First-principles data

* grain-boundary diffusion of P along the (20-21)[1-210] symmetric tilt boundary of hcp Ru: RPBE (remark: the same calculation in r2SCAN missed its lab check) segregation energy from its most stable site in bulk Ru (negative if bound) -1.29 eV